Simulation summary

* Al2Ag5 [I4/mmm], under 2.5 GPa pressure: GGA-PBEsol density of states within about 0.2 eV of the Fermi energy 0.228 states/eV per atom
* ScHSSe [Cmc21]: r²SCAN+D3(BJ) directional harmonic mean hole mass ⟨1/mh*⟩⁻¹ 0.511 m₀